First-principles data

* Si₀.₅Ge₀.₅(100) 2×1 with a single H bonded to each dimer atom, etch step (*Ge)2(*SiH)GeF + HF(g) → (*Ge)2GeF2 + *SiH2 (HF breaking the Ge-Si dimer bond), lateral cell area of 1.22 nm²: r2SCAN+rVV10 (remark: not checked against measurements; one random arrangement of the alloy) ΔE_ads before reaction (negative if bound) -0.48 eV, reaction energy relative to the separated reactants -0.82 eV